Calculated properties

Within hybrid DFT (HSE06), NbLiN2 (P6_3/mmc) is found to have a bulk modulus K at the HSE06 level of 151 GPa, a HSE06 shear modulus G of 62 GPa and a modulus of elasticity (HSE06) of 164 GPa.